Relaxed structures from a DFT study of C on O's site in a stack of monoclinic HfO2(010) between TiN(001) electrodes with 3.7 more O per nm²

They can include metastable forms and reference structures, such as a clean host or a free molecule. Learned potentials proposed many of the starting structures, and made any amorphous part.

A periodic cell (CHf56N60O119Ti60, net moment 1 μB), relaxed in HSE06:
296
Lattice="10.59 0 0 3.6134 10.0883 0 -0.6001 1.0899 30.2853" pbc="T T T"
Ti 6.759 0.86 0.017
Ti 4.931 3.258 0.022
N 8.743 0.364 0.111
N 4.668 1.221 0.142
N 11.136 2.066 0.138
N 7.016 2.893 0.142
N 2.933 3.755 0.119
N 11.79 6.226 0.112
N 7.652 7.1 0.125
N 3.514 7.978 0.101
N 5.897 9.665 0.141
N 9.396 4.549 0.169
N 5.295 5.449 0.191
N 10.011 8.753 0.171
N 6.719 0.797 2.122
N 2.6 1.643 2.115
N 9.085 2.477 2.119
N 4.966 3.318 2.124
N 11.46 4.158 2.121
N 3.233 5.857 2.122
N 9.708 6.658 2.12
N 5.595 7.547 2.111
N 12.065 8.349 2.113
N 7.966 9.203 2.15
N 3.838 10.053 2.111
Ti 8.776 0.361 2.204
Ti 4.662 1.198 2.216
Ti 11.133 2.064 2.2
Ti 7.031 2.915 2.221
Ti 2.905 3.754 2.208
Ti 9.407 4.572 2.222
N 7.337 5 2.153
Ti 5.289 5.445 2.225
Ti 11.771 6.24 2.219
Ti 7.651 7.103 2.22
Ti 3.526 7.97 2.211
Ti 10.018 8.759 2.222
Ti 5.892 9.636 2.209
Ti 4.97 3.31 4.249
Ti 5.604 7.538 4.245
N 8.771 0.376 4.27
Ti 6.716 0.792 4.269
N 4.661 1.217 4.269
Ti 2.606 1.642 4.266
N 11.14 2.058 4.268
Ti 9.085 2.465 4.253
N 7.029 2.894 4.277
N 2.92 3.743 4.261
Ti 11.46 4.149 4.287
N 9.396 4.572 4.275
Ti 7.33 4.985 4.292
N 5.287 5.423 4.274
Ti 3.243 5.847 4.271
N 11.762 6.261 4.269
Ti 9.691 6.676 4.265
N 7.648 7.1 4.265
N 3.538 7.951 4.263
Ti 12.064 8.374 4.251
N 10.015 8.78 4.277
Ti 7.965 9.213 4.288
N 5.906 9.629 4.261
Ti 3.849 10.057 4.283
Ti 8.778 0.371 6.338
Ti 4.66 1.237 6.322
Ti 0.545 2.074 6.334
Ti 7.042 2.888 6.329
Ti 2.917 3.764 6.316
Ti 9.409 4.553 6.327
Ti 5.284 5.419 6.319
Ti 11.753 6.282 6.319
Ti 7.646 7.078 6.313
Ti 3.528 7.951 6.316
Ti 10.029 8.769 6.33
Ti 5.904 9.608 6.316
N 6.721 0.792 6.421
N 2.603 1.637 6.415
N 9.097 2.47 6.424
N 4.969 3.32 6.388
N 11.46 4.174 6.425
N 7.34 4.976 6.427
N 3.227 5.864 6.418
N 9.702 6.666 6.416
N 5.598 7.523 6.384
N 12.065 8.365 6.416
N 7.968 9.205 6.414
N 3.85 10.046 6.417
N 7.64 7.074 8.347
N 8.775 0.369 8.399
N 4.653 1.213 8.396
N 0.579 2.069 8.425
N 7.038 2.859 8.395
N 2.924 3.77 8.366
N 9.421 4.545 8.437
N 5.283 5.423 8.414
N 11.734 6.297 8.426
N 3.539 7.972 8.368
N 10 8.769 8.416
N 5.918 9.63 8.394
Ti 2.562 1.573 8.523
Ti 9.627 6.599 8.548
Ti 8.005 9.264 8.518
Ti 6.772 0.871 8.551
Ti 4.851 3.336 8.598
Ti 11.531 4.251 8.565
Ti 7.3 4.888 8.562
Ti 3.27 5.958 8.551
Ti 5.72 7.504 8.593
Ti 3.813 9.951 8.551
Ti 9.203 2.492 8.666
Ti 11.955 8.345 8.679
O 4.805 3.252 10.391
O 3.221 6.384 10.429
O 9.258 6.636 10.424
O 5.805 7.607 10.39
O 7.023 0.978 10.507
O 2.375 1.483 10.498
O 9.476 2.256 10.533
O 1.267 4.245 10.486
O 7.307 4.495 10.459
O 11.682 8.565 10.55
O 8.199 9.338 10.476
O 3.594 9.806 10.489
Hf 0.805 2.483 11.433
Hf 6.37 2.729 11.438
Hf 9.774 8.336 11.444
Hf 4.233 8.037 11.464
Hf 12.421 10.462 11.607
Hf 7.116 10.466 11.856
Hf 2.571 5.262 11.979
Hf 8.075 5.6 11.961
O 5.066 1.489 12.52
O 10.281 1.404 12.734
O 5.638 9.177 12.735
O 4.132 6.525 12.773
O 9.547 6.795 12.814
O 6.537 4.116 12.946
O 2.951 9.036 12.901
O 10.975 9.28 12.886
O 7.666 1.713 12.959
O 1.152 3.94 12.961
O 9.099 4.28 13.027
O 8.332 9.15 13.027
O 2.31 1.601 13.069
O 3.764 4.093 13.078
O 12.154 6.497 13.164
O 6.854 6.606 13.159
Hf 5.248 5.388 14.009
Hf 10.555 5.429 14.033
Hf 4.417 10.41 14.013
Hf 9.732 10.507 14.023
Hf 7.924 3.21 14.448
Hf 12.339 8.184 14.423
Hf 2.578 3.147 14.496
Hf 7.073 8.175 14.462
O 6.232 2.116 15.127
O 0.939 2.027 15.18
O 5.394 7.108 15.167
O 10.708 7.111 15.211
O 3.22 9.48 15.419
O 9.336 4.522 15.537
O 5.868 9.572 15.49
O 8.506 9.59 15.508
O 11.133 9.59 15.488
O 1.379 4.521 15.552
O 4.046 4.519 15.551
O 6.7 4.545 15.569
O 3.592 2.04 15.844
O 8.897 2.024 15.761
O 2.716 7.085 15.851
O 8.024 7.111 15.862
Hf 10.533 3.106 16.608
Hf 5.268 3.157 16.619
Hf 4.41 8.159 16.594
Hf 9.716 8.198 16.613
Hf 12.411 10.421 17.004
Hf 7.116 10.453 17.036
Hf 2.649 5.409 17.05
Hf 7.959 5.423 17.072
O -0.005 1.359 17.638
O 5.183 1.451 17.731
O 4.351 6.467 17.734
O 9.644 6.497 17.749
O 1.219 4.016 18.081
O 6.504 4.065 18.105
O 3.04 9.039 18.136
O 10.979 8.984 18.066
O 5.682 9.075 18.05
O 8.316 9.078 18.142
O 3.864 4.019 18.162
O 9.176 4.08 18.178
O 2.579 1.418 18.521
C 7.882 1.494 18.451
O 1.718 6.456 18.518
O 7.003 6.492 18.513
Hf 5.284 5.426 19.217
Hf 10.584 5.416 19.201
Hf 4.447 10.453 19.173
Hf 9.772 10.512 19.186
Hf 2.578 3.144 19.626
Hf 7.047 8.217 19.625
Hf 12.321 8.206 19.61
Hf 7.859 3.193 19.674
O 0.844 2.091 20.3
O 10.623 7.131 20.338
O 5.32 7.159 20.315
O 6.117 2.117 20.39
O 3.988 4.547 20.676
O 9.322 4.572 20.722
O 3.163 9.592 20.66
O 5.807 9.588 20.738
O 8.444 9.583 20.705
O 1.356 4.52 20.762
O 6.6 4.6 20.821
O 11.108 9.58 20.755
O 3.48 2.113 21.136
O 8.818 2.116 21.12
O 2.683 7.135 21.083
O 7.979 7.137 21.09
Hf 10.522 3.148 21.785
Hf 5.197 3.179 21.815
Hf 4.37 8.204 21.764
Hf 9.674 8.203 21.777
Hf 2.614 5.423 22.211
Hf 7.925 5.455 22.237
Hf 7.075 10.461 22.214
Hf 12.374 10.485 22.215
O -0.125 1.462 22.983
O 5.114 1.5 23.012
O 4.308 6.505 22.96
O 9.603 6.525 22.996
O 1.191 4.008 23.312
O 3.814 4.048 23.33
O 2.988 9.09 23.293
O 5.635 9.064 23.265
O 8.29 9.096 23.296
O 10.948 9.085 23.281
O 6.471 4.039 23.36
O 9.152 4.073 23.354
O 7.793 1.501 23.629
O 1.622 6.494 23.614
O 2.487 1.406 23.713
O 6.941 6.503 23.669
Hf 9.756 10.466 24.335
Hf 5.26 5.446 24.374
Hf 10.586 5.415 24.39
Hf 4.417 10.397 24.382
Hf 2.603 3.103 24.808
Hf 7.922 3.205 24.807
Hf 7.092 8.227 24.826
Hf 12.364 8.178 24.799
O 5.48 7.009 25.675
O 10.77 7.106 25.663
O 6.424 1.926 25.754
O 4.003 4.461 25.804
O 3.235 9.329 25.799
O 8.576 9.524 25.761
O 1.05 1.811 25.861
O 1.355 4.332 25.931
O 9.368 4.573 25.896
O 5.796 9.501 25.879
O 11.187 9.67 25.863
O 2.788 6.812 26.009
O 9.034 2.114 26.083
O 6.696 4.437 26.096
O 8.203 7.09 26.059
O 3.655 2.035 26.306
Hf 9.769 8.346 26.849
Hf 4.255 8.01 26.87
Hf 5.22 3.146 26.971
Hf 10.502 3.148 27.218
Hf 7.919 1.043 27.392
Hf 2.558 5.272 27.384
Hf 8.098 5.573 27.361
Hf 5.961 10.884 27.393
O 9.838 1.271 28.289
O 6.347 2.038 28.326
O 1.697 2.552 28.312
O 8.741 3.805 28.327
O 4.137 4.274 28.349
O 11.236 5.047 28.268
O 11.073 9.368 28.337
O 6.53 6.009 28.433
O 3.074 6.973 28.399
O 9.115 7.228 28.398
O 5.026 9.117 28.366
O 7.527 10.363 28.434
Ti 10.968 5.268 30.144
Ti 6.615 6.109 30.232
Ti 7.484 10.277 30.228
Ti 3.132 11.121 30.162
Ti 1.949 2.655 30.276
Ti 8.522 3.662 30.275
Ti 2.707 7.013 30.279
Ti 9.064 7.656 30.274
Ti 5.035 8.724 30.266
Ti 11.394 9.362 30.259

A periodic cell (CHf56N60O119Ti60), relaxed in HSE06:
296
Lattice="10.59 0 0 3.6134 10.0883 0 -0.6001 1.0899 30.2853" pbc="T T T"
Ti 6.762 0.863 0.009
Ti 4.925 3.258 0.008
N 8.741 0.368 0.119
N 4.666 1.223 0.143
N 11.135 2.066 0.139
N 7.016 2.894 0.144
N 2.934 3.751 0.126
N 11.789 6.227 0.111
N 7.65 7.101 0.126
N 3.513 7.978 0.101
N 5.894 9.662 0.148
N 9.397 4.55 0.174
N 5.293 5.45 0.19
N 10.01 8.752 0.173
N 6.717 0.798 2.123
N 2.599 1.642 2.117
N 9.084 2.478 2.121
N 4.965 3.318 2.124
N 11.459 4.158 2.124
N 3.231 5.857 2.121
N 9.706 6.659 2.121
N 5.593 7.546 2.112
N 12.064 8.349 2.114
N 3.836 10.053 2.115
Ti 8.777 0.362 2.202
Ti 4.658 1.201 2.215
Ti 11.133 2.064 2.199
Ti 7.03 2.914 2.218
Ti 2.903 3.753 2.205
Ti 9.407 4.572 2.22
N 7.335 5 2.154
Ti 5.285 5.445 2.222
Ti 11.771 6.24 2.217
Ti 7.648 7.104 2.217
Ti 3.525 7.97 2.208
Ti 10.017 8.759 2.219
N 7.965 9.203 2.151
Ti 5.889 9.634 2.208
Ti 5.601 7.538 4.25
N 8.769 0.377 4.269
Ti 6.714 0.793 4.266
N 4.659 1.218 4.269
Ti 2.603 1.642 4.268
N 11.138 2.058 4.268
Ti 9.085 2.466 4.255
N 7.027 2.895 4.275
Ti 4.968 3.312 4.252
N 2.917 3.744 4.261
Ti 11.458 4.15 4.284
N 9.395 4.572 4.276
Ti 7.33 4.986 4.286
N 5.284 5.424 4.274
Ti 3.239 5.846 4.268
N 11.76 6.262 4.269
Ti 9.691 6.677 4.267
N 7.647 7.1 4.265
N 3.536 7.951 4.261
Ti 12.062 8.374 4.252
N 10.013 8.78 4.276
Ti 7.963 9.212 4.284
N 5.903 9.629 4.262
Ti 3.846 10.057 4.278
Ti 8.775 0.373 6.338
Ti 4.66 1.236 6.323
Ti 0.54 2.073 6.335
Ti 7.042 2.89 6.33
Ti 2.913 3.765 6.319
Ti 9.406 4.553 6.33
Ti 5.282 5.42 6.321
Ti 11.75 6.282 6.321
Ti 7.646 7.077 6.316
Ti 3.523 7.95 6.317
Ti 10.028 8.771 6.332
Ti 5.9 9.61 6.318
N 6.719 0.794 6.419
N 2.6 1.637 6.413
N 9.094 2.471 6.419
N 4.966 3.321 6.386
N 11.457 4.174 6.423
N 7.338 4.978 6.425
N 3.224 5.864 6.416
N 9.7 6.667 6.416
N 5.596 7.524 6.382
N 12.062 8.365 6.411
N 7.965 9.206 6.412
N 3.847 10.045 6.414
N 7.637 7.074 8.346
N 8.772 0.37 8.397
N 4.651 1.213 8.393
N 0.577 2.066 8.415
N 7.037 2.862 8.387
N 2.92 3.771 8.364
N 9.419 4.545 8.437
N 5.28 5.424 8.412
N 11.732 6.296 8.427
N 3.533 7.971 8.361
N 9.996 8.774 8.408
N 5.915 9.63 8.391
Ti 2.555 1.571 8.533
Ti 8.006 9.266 8.532
Ti 6.77 0.875 8.566
Ti 4.848 3.336 8.605
Ti 11.531 4.253 8.587
Ti 7.298 4.885 8.584
Ti 3.264 5.963 8.572
Ti 9.622 6.599 8.563
Ti 5.716 7.505 8.601
Ti 3.806 9.948 8.571
Ti 9.205 2.488 8.688
Ti 11.951 8.349 8.698
O 4.8 3.251 10.387
O 3.222 6.388 10.429
O 9.251 6.634 10.422
O 5.8 7.612 10.386
O 7.023 0.995 10.496
O 2.371 1.48 10.489
O 9.493 2.26 10.529
O 1.269 4.242 10.48
O 7.302 4.494 10.454
O 11.66 8.563 10.545
O 8.195 9.341 10.471
O 3.584 9.791 10.48
Hf 0.823 2.488 11.472
Hf 6.351 2.72 11.471
Hf 4.247 8.05 11.504
Hf 9.755 8.331 11.474
Hf 12.413 10.462 11.632
Hf 7.111 10.468 11.867
Hf 2.575 5.275 11.995
Hf 8.067 5.59 11.976
O 5.058 1.489 12.526
O 10.278 1.397 12.73
O 5.625 9.187 12.732
O 4.131 6.525 12.781
O 9.535 6.792 12.817
O 7.667 1.721 12.946
O 6.542 4.127 12.941
O 2.931 9.034 12.892
O 10.964 9.291 12.878
O 2.301 1.618 13.046
O 1.159 3.953 12.959
O 9.107 4.274 13.024
O 8.322 9.146 13.02
O 3.771 4.098 13.079
O 12.149 6.507 13.163
O 6.847 6.612 13.154
Hf 5.253 5.384 14.035
Hf 10.557 5.43 14.049
Hf 4.41 10.417 14.044
Hf 9.728 10.496 14.058
Hf 12.334 8.187 14.448
Hf 2.589 3.154 14.509
Hf 7.933 3.21 14.46
Hf 7.066 8.169 14.479
O 6.23 2.119 15.12
O 0.94 2.042 15.155
O 5.39 7.108 15.17
O 10.703 7.111 15.209
O 3.215 9.466 15.407
O 9.336 4.53 15.531
O 5.855 9.574 15.485
O 8.489 9.584 15.499
O 11.113 9.594 15.482
O 1.382 4.526 15.552
O 4.051 4.508 15.559
O 6.705 4.544 15.564
O 8.91 2.031 15.743
O 3.586 2.029 15.832
O 2.712 7.078 15.854
O 8.017 7.099 15.857
Hf 5.272 3.136 16.642
Hf 10.531 3.11 16.613
Hf 4.398 8.165 16.61
Hf 9.7 8.197 16.625
Hf 2.651 5.411 17.068
Hf 7.953 5.418 17.083
Hf 7.101 10.454 17.057
Hf 12.392 10.453 17.053
O 0.04 1.344 17.582
O 5.122 1.45 17.741
O 4.356 6.463 17.732
O 9.642 6.484 17.744
O 1.222 4.018 18.081
O 6.497 4.085 18.102
O 10.974 8.934 18.055
O 3.055 9.021 18.137
O 5.676 9.078 18.055
O 8.306 9.059 18.117
O 3.863 4.016 18.169
O 9.184 4.065 18.16
O 2.559 1.417 18.536
C 7.928 1.428 18.505
O 1.725 6.455 18.531
O 7.007 6.5 18.516
Hf 5.294 5.429 19.224
Hf 10.584 5.418 19.205
Hf 4.414 10.465 19.166
Hf 9.852 10.548 19.153
Hf 2.572 3.144 19.625
Hf 7.867 3.112 19.621
Hf 7.049 8.233 19.619
Hf 12.308 8.236 19.602
O 0.811 2.105 20.288
O 10.62 7.129 20.336
O 5.322 7.166 20.315
O 6.108 2.121 20.374
O 3.986 4.553 20.68
O 9.334 4.581 20.722
O 3.148 9.606 20.674
O 5.789 9.601 20.736
O 8.426 9.579 20.706
O 1.36 4.522 20.766
O 6.591 4.599 20.828
O 11.089 9.557 20.801
O 3.469 2.124 21.148
O 2.68 7.146 21.08
O 7.977 7.133 21.085
O 8.792 2.158 21.208
Hf 4.367 8.213 21.749
Hf 5.205 3.182 21.8
Hf 10.516 3.153 21.786
Hf 9.667 8.206 21.766
Hf 2.617 5.434 22.192
Hf 7.931 5.441 22.202
Hf 7.082 10.458 22.19
Hf 12.371 10.491 22.209
O -0.113 1.463 22.991
O 5.125 1.499 23.004
O 4.31 6.513 22.955
O 9.606 6.527 22.995
O 1.194 4.009 23.322
O 3.817 4.056 23.328
O 2.989 9.092 23.297
O 5.639 9.059 23.264
O 8.29 9.098 23.299
O 10.942 9.077 23.306
O 6.47 4.025 23.37
O 9.156 4.079 23.366
O 1.627 6.494 23.618
O 2.499 1.397 23.724
O 7.797 1.486 23.662
O 6.946 6.492 23.663
Hf 9.747 10.461 24.33
Hf 10.583 5.426 24.377
Hf 5.261 5.451 24.351
Hf 4.418 10.393 24.369
Hf 2.605 3.11 24.777
Hf 7.923 3.202 24.787
Hf 7.091 8.22 24.803
Hf 12.36 8.185 24.784
O 5.486 7.001 25.674
O 10.779 7.1 25.672
O 6.427 1.916 25.774
O 4.01 4.462 25.804
O 3.231 9.334 25.799
O 8.569 9.519 25.765
O 1.049 1.803 25.869
O 1.362 4.32 25.939
O 9.381 4.573 25.904
O 5.794 9.486 25.881
O 11.18 9.664 25.875
O 2.8 6.815 26.002
O 9.034 2.121 26.088
O 6.705 4.429 26.105
O 8.208 7.085 26.052
O 3.659 2.037 26.3
Hf 9.766 8.338 26.841
Hf 4.262 8.018 26.854
Hf 5.222 3.147 26.961
Hf 10.508 3.147 27.195
Hf 8.085 5.563 27.332
Hf 7.903 1.041 27.364
Hf 2.571 5.279 27.352
Hf 5.977 10.889 27.361
O 9.823 1.268 28.293
O 6.346 2.043 28.334
O 1.693 2.534 28.321
O 8.749 3.817 28.336
O 11.254 5.048 28.272
O 11.068 9.371 28.346
O 4.135 4.274 28.351
O 6.531 6.008 28.437
O 3.076 6.977 28.399
O 9.11 7.226 28.4
O 5.029 9.119 28.368
O 7.529 10.365 28.438
Ti 10.969 5.265 30.126
Ti 3.128 11.124 30.143
Ti 6.614 6.109 30.226
Ti 5.033 8.728 30.245
Ti 11.391 9.361 30.243
Ti 7.482 10.277 30.223
Ti 1.947 2.651 30.261
Ti 8.525 3.665 30.258
Ti 2.707 7.014 30.264
Ti 9.065 7.653 30.258
